Calculated properties

DFT (PBEsol) predicts that Co5Pd(11-20) surface (#164) (7.6 Å film) has a work function of 4.55 eV.
DFT (LDA) predicts that Ag2SiTe3(010) surface (#44) (6.5 Å film) has a surface energy of 0.33 J/m².
SevenNet-0 (machine-learned potential) gives Cu6Zn(10-11) surface (#148) (12.7 Å film) a surface energy of 1.56 J/m².
optB88-vdW predicts that Ba4PdAu(001) surface (#15) (6.4 Å film) (remark: doubtful: it includes the strain energy of another functional's geometry) has a surface energy of 0.53 J/m².
hybrid DFT (HSE06) predicts that AgInSeTe(11-20) surface (#160) (8.9 Å film) (remark: doubtful: it includes the strain energy of another functional's geometry) has a surface energy of 0.07 J/m².
DFT (PBEsol) predicts that a neutral Ti-site vacancy (VTi) in Ti2HgBr4 (#12) (28-atom cell) has a calculated widest gap near the Fermi level of 0.260 eV.
optPBE-vdW predicts that a (11-20) film of Ge3C (about 7 Å thick ({110} on the underlying cubic axes), with Si for the outermost Ge) has a work function of 4.78 eV.
DFT (PBEsol) gives a (0001) film of CoNi2 (about 12 Å thick ({111} on the underlying cubic axes), with Pt for the outermost Ni) a work function of 5.30 eV.
HISS predicts that Ag5Se(10-10) surface (#189) (13.1 Å film) (remark: doubtful) has a density of states within about 0.2 eV of the Fermi level of 0.244 states/eV per atom.
SevenNet-0 (machine-learned potential) predicts that Pt substituting for Pd (PtPd) (site 1 of 2) in Hf5Pd3 (#123) (1 in 12) has a substitution energy of -0.75 eV.
hybrid DFT (HSE06) predicts that GaMoO4F(001) surface (#129) (8.0 Å film) has an electron affinity of 4.43 eV.
SevenNet-l3i5 (machine-learned potential) gives ordered In0.8Ga0.2As0.8Sb0.2(100) surface (#44) (8.6 Å film) a surface energy of 0.39 J/m².
HSE12 gives Pb substituting for Ga (PbGa) in TiNbMoGa (#99) (1 in 8) a density of states within about 0.4 eV of the Fermi level of 0.265 states/eV per atom.
hybrid DFT (HSE06) predicts that a thin (001)-oriented layer of Au3In (about 10 Å thick, with Al for the outermost In) has a calculated band gap of 0.00 eV.
hybrid DFT (HSE06) gives the (10-11) surface of Ta7V6 (R-3m) (8.6 Å film) a density of states within about 0.2 eV of the Fermi level of 0.756 states/eV per atom.
rVV10 gives a two-dimensional (2D) nanosheet of Ca2MnI6 (#148) (1 layer) an electron affinity of 4.20 eV.